TiSnS4 (space group C2/m), on the lattice of HfSnS4 / SCAN / density of states N(E) averaged over approximately E$_F$ ± 0.2 eV 0.111 states/eV per atom
C$_2$Ge$_2$PbSi$_3$ (space group Pm), at p = 20 GPa / LAK / density of states N(E) averaged over approximately E$_F$ ± 0.2 eV 0.221 states/eV per atom
AsNbP$_3$W (space group Cm) / revPBE / density of states N(E) averaged over approximately E$_F$ ± 0.2 eV 0.403 states/eV per atom
MoP (molybdenum monophosphide) (space group P$\bar{6}$m2), uniaxial [0001] strain of +0.8% / revPBE / density of states N(E) averaged over approximately E$_F$ ± 0.2 eV 0.377 states/eV per atom / mean carrier speed at the Fermi energy 6.380 10⁵ m/s
hcp thallium metal / WC / density of states N(E) averaged over approximately E$_F$ ± 0.2 eV 0.409 states/eV per atom
intermetallic LuYCo$_4$ (space group F$\bar{4}$3m), uniaxial [110] strain of -1% / PBE / density of states N(E) averaged over approximately E$_F$ ± 0.2 eV 1.105 states/eV per atom / spin polarisation of the electronic states near the Fermi level -66.00 % / maximum local spin moment 1.136 μB / ΔE vs. the undeformed cell 0.445 meV atom⁻¹ / uniaxial tensile stress (negative in compression) -0.902 GPa
iron cobalt boride (FeCoB$_2$) (space group Pmn2$_1$) / r²SCAN+rVV10 / density of states N(E) averaged over approximately E$_F$ ± 0.2 eV 0.446 states/eV per atom / spin polarisation of the electronic states near the Fermi level -51.88 % / maximum local spin moment 1.853 μB
hafnium tungsten molybdenum nitride (Hf$_2$WMoN$_4$) (space group C2/m), at p = 3 GPa / PBE / density of states N(E) averaged over approximately E$_F$ ± 0.2 eV 0.247 states/eV per atom
InAuAlAs3 (space group Cm), on the lattice of InGaAlAs3 / r²SCAN / density of states N(E) averaged over approximately E$_F$ ± 0.2 eV 0.505 states/eV per atom
ZrNbN2 (space group P-6m2), -1% biaxial strain in the (0001) plane / r²SCAN / density of states N(E) averaged over approximately E$_F$ ± 0.2 eV 0.354 states/eV per atom / mean carrier speed at the Fermi energy 4.301 10⁵ m/s / ΔE vs. the undeformed cell 4.781 meV atom⁻¹ / direction-averaged in-plane stress σ$_{ip}$ (positive for tension) -6.666 GPa
cesium antimonide (CsSb$_2$) (space group Fd$\bar{3}$m) / r²SCAN (remark: doubtful) / density of states N(E) averaged over approximately E$_F$ ± 0.2 eV 0.893 states/eV per atom
CuAl$_2$ (copper dialuminide) (space group I4/mmm), biaxially strained by +2.4% in the (001) plane, cell otherwise fixed / rev-vdW-DF2 / density of states N(E) averaged over approximately E$_F$ ± 0.2 eV 0.363 states/eV per atom / mean carrier speed at the Fermi energy 11.36 10⁵ m/s